First-principles data

Formula; System; Method; Remark; Total spin population on the As atoms [electrons]; Total spin population on the Ga atoms [electrons]; Total spin population on the N atoms [electrons]
GaAs (gallium arsenide); Ga_{As}–N_{As} pair, charge 0, spin 1, about Cs symmetry; r²SCAN on HSE06 geometries; the ground state is unsure; 0.72; 1.28; 0.00